Calculated properties

At the SOGGA level, Cd substituting for Cu in PtCu3 in Pm-3m (1 in 24) shows an average DOS within approximately ±0.4 eV of the Fermi level of 0.435 states/eV per atom.
According to PBEsol, Nb₃As₂P in Imm2, no. 44 (remark: without LO-TO splitting) has a highest Γ-point phonon frequency of 399 cm-1.